BaGeO2S [Cmcm]
functional: r2SCAN
O 2p electron count per atom (filled states): 5.1
normalized first moment of the occupied O 2p projected density of states about the VBM: -2.94 eV
S 3p electron count per atom (filled states): 5.1
normalized first moment of the occupied S 3p projected density of states about the VBM: -1.11 eV

ScNb2Ru3 [P4/mmm, No. 123]
functional: r2SCAN
Sc 3d electron count per atom (filled states): 1.8
centre of gravity of the occupied Sc 3d states with respect to the Fermi energy: -2.69 eV
Nb 4d electron count per atom (filled states): 4.0
centre of gravity of the occupied Nb 4d states with respect to the Fermi energy: -3.56 eV
Ru 4d electron count per atom (filled states): 7.3
centre of gravity of the occupied Ru 4d states with respect to the Fermi energy: -3.24 eV

Sc2BiSe [R-3m, No. 166]
functional: r2SCAN
Se 4p electron count per atom (filled states): 4.8
centre of gravity of the occupied Se 4p states with respect to the Fermi energy: -5.17 eV

Sc2Se3 [Fddd]
functional: r2SCAN
Sc 3d electron count per atom (filled states): 1.6
Se 4p electron count per atom (filled states): 4.7
normalized first moment of the occupied Se 4p projected density of states about the VBM: -2.34 eV

Zr6MoBi2 [P-62m, No. 189]
functional: r2SCAN
Bi 6p electron count per atom (filled states): 3.6
centre of gravity of the occupied Bi 6p states with respect to the Fermi energy: -3.51 eV

LiAc4AuO8 [Cmmm, No. 65]
functional: r2SCAN
Au 5d electron count per atom (filled states): 8.8
normalized first moment of the occupied Au 5d projected density of states about the VBM: -4.32 eV
Ac 6d electron count per atom (filled states): 1.1
normalized first moment of the occupied Ac 6d projected density of states about the VBM: -1.83 eV
Ac 5f electron count per atom (filled states): 0.4
normalized first moment of the occupied Ac 5f projected density of states about the VBM: -1.29 eV

PbSnTeO6 [P-31c, No. 163]
functional: r2SCAN
Pb 6s electron count per atom (filled states): 1.9
normalized first moment of the occupied Pb 6s projected density of states about the VBM: -5.30 eV
Pb 6p electron count per atom (filled states): 0.8
normalized first moment of the occupied Pb 6p projected density of states about the VBM: -3.51 eV
Sn 5s electron count per atom (filled states): 0.7
normalized first moment of the occupied Sn 5s projected density of states about the VBM: -6.97 eV

Na3Y3PuSe8 [R-3m, No. 166]
functional: r2SCAN+rVV10
Y 4d electron count per atom (filled states): 1.8
Pu 6d electron count per atom (filled states): 2.4
Pu 5f electron count per atom (filled states): 5.1
normalized first moment of the occupied Pu 5f projected density of states about the VBM: -1.16 eV
Se 4p electron count per atom (filled states): 4.7
normalized first moment of the occupied Se 4p projected density of states about the VBM: -1.70 eV

La2Ag5Zn12 [R-3m, No. 166]
functional: r2SCAN
Zn 3d electron count per atom (filled states): 10
centre of gravity of the occupied Zn 3d states with respect to the Fermi energy: -7.50 eV

Na3BrCl2 [P-3m1]
functional: r2SCAN
Br 4p electron count per atom (filled states): 5.7
normalized first moment of the occupied Br 4p projected density of states about the VBM: -0.90 eV
Cl 3p electron count per atom (filled states): 5.8
normalized first moment of the occupied Cl 3p projected density of states about the VBM: -1.59 eV

MoPd2Au [R-3m, No. 166]
functional: r2SCAN
Mo 4d electron count per atom (filled states): 5.1
centre of gravity of the occupied Mo 4d states with respect to the Fermi energy: -2.72 eV
Pd 4d electron count per atom (filled states): 9.3
centre of gravity of the occupied Pd 4d states with respect to the Fermi energy: -3.09 eV
Au 5d electron count per atom (filled states): 9.7
centre of gravity of the occupied Au 5d states with respect to the Fermi energy: -4.46 eV

Y4GaBi [C2/c, No. 15]
functional: r2SCAN
Bi 6s electron count per atom (filled states): 1.6
centre of gravity of the occupied Bi 6s states with respect to the Fermi energy: -11.36 eV
Bi 6p electron count per atom (filled states): 3.8
centre of gravity of the occupied Bi 6p states with respect to the Fermi energy: -3.01 eV

La2CdCl8 [C2/m]
functional: r2SCAN+rVV10
La 5d electron count per atom (filled states): 1.6
La 4f electron count per atom (filled states): 0.2
normalized first moment of the occupied La 4f projected density of states about the VBM: -1.30 eV
Cd 4d electron count per atom (filled states): 10
normalized first moment of the occupied Cd 4d projected density of states about the VBM: -6.57 eV
Cl 3p electron count per atom (filled states): 5.5

La4Mg3Sn [R-3m, No. 166]
functional: r2SCAN
La 5d electron count per atom (filled states): 2.6
centre of gravity of the occupied La 5d states with respect to the Fermi energy: -1.25 eV
La 4f electron count per atom (filled states): 0.1
centre of gravity of the occupied La 4f states with respect to the Fermi energy: -0.79 eV
Sn 5s electron count per atom (filled states): 1.4
centre of gravity of the occupied Sn 5s states with respect to the Fermi energy: -7.16 eV

Bi2Ta3S6 [P63/mcm, No. 193]
functional: r2SCAN
Bi 6s electron count per atom (filled states): 1.9
centre of gravity of the occupied Bi 6s states with respect to the Fermi energy: -10.91 eV
Bi 6p electron count per atom (filled states): 2.8
centre of gravity of the occupied Bi 6p states with respect to the Fermi energy: -2.79 eV
Ta 5d electron count per atom (filled states): 4.0
S 3p electron count per atom (filled states): 4.5

La2Re3B7 [Pcca, No. 54]
functional: r2SCAN
B 2p electron count per atom (filled states): 2.4
centre of gravity of the occupied B 2p states with respect to the Fermi energy: -4.56 eV